Mg3Y3Pd2Au in P-62m, (10-10) surface, 6.4 Å film by DFT (PBEsol) => DOS within ~0.2 eV of EF 0.848 states/eV per atom
(110)-oriented TiNb2Mo surface in Fm-3m, film thickness 11.3 Å by DFT (r2SCAN) => work function Φ 4.52 eV
ScAlO3 perovskite, Sr_Sc, on 1 of 8 sublattice sites by DFT (r2SCAN) => lattice parameter along the a axis 5.254 angstrom, b lattice parameter 7.265 angstrom, c 4.987 angstrom, doped-site bond distance d_avg, averaged over the 8 nearest neighbours 2.460 angstrom, volumetric strain based on volume per atom 2.542 %
(001)-oriented γ-CsPbI3 surface, film thickness 8.8 Å by DFT (PBEsol) => surface energy 0.13 J/m2
Ti2Co3Pt3 in R-3m by DFT (r2SCAN) (remark: doubtful) => bulk modulus B0 215 GPa
La3Y2Sn3 in P63/mcm, V_Sn⁰, 32-atom supercell by DFT (r2SCAN) => DOS within ~0.4 eV of EF 0.969 states/eV per atom
La2ScPdO6 in C2/m, N substituting for O (4-fold site), 1 in 18 by hybrid DFT (HSE06) (remark: doubtful: the cells may differ in a second way, such as a distortion that only some of them made, so their differences needn't come from the stated change) => substitution energy E_sub 3.19 eV
(11-20)-oriented Hg2Zn3Te5 surface in R3m, film thickness 4.4 Å by DFT (r2SCAN) => E_vac − E_CBM 3.44 eV
CaTlBr3 in P21/m, 2D slab, 1L by r²SCAN+rVV10 => conduction-band effective mass 1.08 m_e
Pd3Te2Se2 in Cm by DFT (r2SCAN) => mean Te–neighbor distance (4 nearest neighbors) 2.709 angstrom, mean Se–neighbor distance (4 nearest neighbors) 2.651 angstrom
W16Ge4GaSi27 in I4mm by DFT (PBEsol) => DOS within ~0.4 eV of EF 0.175 states/eV per atom
NbSnTe2SSe in Pm by r²SCAN+D3(BJ) => DOS within ~0.4 eV of EF 0.327 states/eV per atom, formation energy referenced to the Pm phases of NbSnS3Se and NbSnTe3Se 7.768 meV per atom
LaAuAs in P63/mmc, Pt_Au, on 1 of 8 sublattice sites by DFT (r2SCAN) => lattice parameter along the a axis 4.395 angstrom, c 8.536 angstrom, doped-site bond distance d_avg, averaged over the 3 nearest neighbours 2.490 angstrom, volumetric strain based on volume per atom -0.536 %
In5As2Sb3 in Cm by PET-MAD-S 1.6+D3(BJ) (machine-learned potential) => formation energy per atom -0.26 eV atom⁻¹
GdPd2Ga3 in P6/mmm by hybrid DFT (HSE06) => magnetic moment 1.19 Bohr magnetons per atom
(100)-oriented AgBS2 surface in P21, film thickness 13.0 Å by hybrid DFT (HSE06) => theoretical direct gap Eg,dir 2.427 eV